Calculated properties

| crystal | space group | system | theory | remark | result | lab value |
|---|---|---|---|---|---|---|
| CdSiAsP | I212121 | - | r²SCAN+rVV10 | - | net magnetization 0.00 μB/atom | - |
| Ba₁₅Cu₈ScO₂₄ | P1, No. 1 | - | r²SCAN+U | the magnetic order is undecided | net magnetization 0.02 μB/atom | - |
| Fe₁₂GaSi₃ | R-3m, No. 166 | - | r²SCAN | - | heat of formation -0.16 eV/atom | - |
| RbLiMgO₂ | C2/m, No. 12 | pair: Li Mg | a learned potential | - | energy cost of the most favorable two-atom site exchange from a machine learning interatomic potential, in cells relaxed by that potential and not by DFT 0.45 eV; lowest alternative site-ordering energy with the crystal as zero, by MLIP on cells optimised with the MLIP and not DFT (smallest cells, or any cell when clearly below zero) 14 meV atom⁻¹ | - |
| NaInS₂ | R-3m, No. 166 | - | r²SCAN+rVV10 | - | heat of formation -1.13 eV/atom | - |
| TiSn(BO₃)₂ | R3, No. 146 | - | r²SCAN | - | density 4.05 g/cm^3; atomisation energy per atom 6.21 eV/atom | - |
| Zn₂V₄O₉ | C2/c, No. 15 | - | r²SCAN+U | the magnetic order is undecided | largest local moment 1.47 μ_B; magnetization 0.00 T; lowest energy among non-FM spin configurations, referenced to FM -5 meV per magnetic atom | - |
| TlCdCl₃ | Pnma, No. 62 | - | HSE06+D3 | - | computed VBM–CBM gap 4.12 eV | - |
| NbV₄Ni₄P₄ | I4/m, No. 87 | face: (0 0 1) | a learned potential, on slabs that it relaxed and DFT didn't | - | Wulff-averaged surface energy from slabs optimized by a machine learning interatomic potential without DFT relaxation 2.42 J m-2; Wulff area fraction of the main facet family from slabs relaxed with a machine-learning potential but not with DFT 24 %; flatness of the Wulff construction from slabs optimized with a machine-learned interatomic potential and not with DFT 1.01; elongation of the Wulff construction from slabs optimized with a machine learning interatomic potential but not with DFT 1; sphericity of the equilibrium crystal shape from slabs relaxed with a machine-learning potential rather than DFT 0.96; A({001})/A_total in the Wulff construction (slabs relaxed by MLIP only, not DFT) 2.4 % | - |
| NiIn₂Se₄ | P-3m1, No. 164 | - | r²SCAN+rVV10 | - | net magnetization 0.00 μB/atom | - |
| CaYAlO₄ | Cmcm, No. 63 | - | r²SCAN | - | heat of formation -3.49 eV/atom | - |
| Ti₅Co₆Cu | Immm, No. 71 | - | r²SCAN | - | largest local moment 1.18 μ_B; magnetization 0.24 T; abs((N_↑ − N_↓)/(N_↑ + N_↓)) at E_F 80 %; lowest energy among non-FM spin configurations, referenced to FM 28 meV per magnetic atom | - |
| Hf₃Al₄C₆ | R-3m, No. 166 | - | GGA-PBEsol | - | heat of formation -0.50 eV/atom | - |
| Sr₁₆Zn₇PbP₁₆ | P1, No. 1 | - | HSEsol | with spin-orbit coupling | energy above the lowest-energy combination of other phases 36 meV atom⁻¹ | - |
| LBO (LiB₃O₅) | - | - | HSE | - | computed E_g (direct) 8.35 eV | optical gap 8.0 eV (single crystal, absorption edge at 155 nm) |
| Mn13Fe11O32 | P-1 | - | r²SCAN+U | - | bulk modulus 168 GPa | - |